Calculated properties

| compound | system | theory | remark | result |
|---|---|---|---|---|
| 4-formula-unit SrTiO3 perovskite supercell with 3 Ba substituted for Sr | lowest arrangement found, (110) film at +2% biaxial strain, space group Pm, pseudocubic axes a ≤ b, single domain at 0 K and fixed strain | DFT-LDA | the same calculation in r2SCAN+rVV10 missed its lab check; for one orientation of the dopants; the cell is polar, so this may be a frozen ferroelectric's response; omits the quantum motion that keeps real SrTiO3 non-polar | orientationally averaged static dielectric constant 70.7; out-of-plane static dielectric constant 86.1; total (electronic + ionic) dielectric constant along a 83.4; static relative permittivity along the b axis 83.4; static relative permittivity along the c axis 45.3 |
| TiO2 (anatase, 8 f.u.) with Ti partially replaced by 1 In and 1 P | lowest arrangement found, stress-free, space group Cm, the ideal anatase cell's axes a ≤ b, single domain at 0 K and fixed strain | r2SCAN+rVV10 with PBEsol's Born charges and ε∞ | this method missed its lab check; the cell is polar, so this may be a frozen ferroelectric's response | orientationally averaged static dielectric constant 30.3; total (electronic + ionic) dielectric constant along a 41.3; static relative permittivity along the b axis 32.0; static relative permittivity along the c axis 17.6 |
| polar orthorhombic (Pca21) HfO2 with Sn on 25% of the cation sites | stress-free, one quasi-random Hf24Sn8O64 cell | r2SCAN+rVV10 | - | one third of the trace of the static dielectric tensor at fixed strain 21.8; ε_aa(0) at fixed strain, a being the long axis 17.8; static dielectric constant along b at fixed strain 22.5; κ along the polar axis c (static, fixed strain) 24.9 |
| polar orthorhombic (Pca21) HfO2 with Si on 3.12% of the cation sites and Ti on 3.12% of the cation sites | stress-free, one quasi-random Hf30SiTiO64 cell | DFT (PBEsol) | - | one third of the trace of the static dielectric tensor at fixed strain 25.9; ε_aa(0) at fixed strain, a being the long axis 21.4; static dielectric constant along b at fixed strain 29.7; κ along the polar axis c (static, fixed strain) 26.6 |
| monoclinic (P21/c) Hf0.5Zr0.5O2 with Mg on 3.12% of the cation sites and compensating vacancies on 1.56% of the O sites | clamped to the polar phase's (111) plane at +1% biaxial strain, in its own lowest orientation, one quasi-random Zr16Hf15MgO63 cell | DFT (PBEsol) | not checked against measurements | one third of the trace of the static dielectric tensor at fixed strain 20.3; static ε^S_33 in the film frame, long axis at ~55° and twofold axis at ~55° to the film normal, normal within the obtuse monoclinic angle 21.7; orientationally averaged ε_∞ 5.25; smallest principal component of the clamped static dielectric tensor 17.6; middle eigenvalue of the static dielectric tensor at fixed strain 21.0; maximum principal value of the clamped static dielectric tensor (constant strain) 22.3 |
| tetragonal (P42/nmc) ZrO2 co-doped with 12.5 at.% Y and 6.25 at.% W (cation basis) | stress-free, one quasi-random Zr26Y4W2O64 cell | DFT-LDA | the same calculation in r2SCAN+rVV10 missed its lab check | one third of the trace of the static dielectric tensor at fixed strain 33.6; smallest principal component of the clamped static dielectric tensor 26.1; middle eigenvalue of the static dielectric tensor at fixed strain 33.9; maximum principal value of the clamped static dielectric tensor (constant strain) 40.7 |
| Pca2₁ ZrO2 with 6.25% Ti on the cation sites | (111) film at +2% biaxial strain, one quasi-random Zr30Ti2O64 cell | r2SCAN+rVV10 | not checked against measurements | one third of the trace of the static dielectric tensor at fixed strain 30.2; ε_zz^S (static, z along the film normal) 29.7; orientationally averaged ε_∞ 5.12; ε_aa(0) at fixed strain, a being the long axis 23.0; static dielectric constant along b at fixed strain 32.4; κ along the polar axis c (static, fixed strain) 35.0 |
| polar orthorhombic Hf0.5Zr0.5O2 (space group 29) with cation-site Zn at 3.12% and compensating O vacancies on 1.56% of the O sublattice | (111) film at 0% biaxial strain, one quasi-random Zr16Hf15ZnO63 cell | DFT (r2SCAN) | not checked against measurements | one third of the trace of the static dielectric tensor at fixed strain 23.8; ε_zz^S (static, z along the film normal) 23.8; orientationally averaged ε_∞ 4.83; ε_aa(0) at fixed strain, a being the long axis 20.4; static dielectric constant along b at fixed strain 25.5; κ along the polar axis c (static, fixed strain) 25.5 |